silanol-terminated SiO2 (α-cristobalite, (101) face) with 4.9 single ≡Si–OH sites per nm², C atom (in a molecule with no bond to the surface; bonded to 2 H and 2 C) of intact adsorbed (2,4-dimethylpentadienyl)(ethylcyclopentadienyl)ruthenium, at a coverage of 0.61/nm²
functional: r2SCAN+rVV10
bond length C-H: 1.09 Å
shortest bond length C-C: 1.49 Å
longest bond length C-C: 1.53 Å
height above the adsorbate-free surface's top heavy atom: 3.0 Å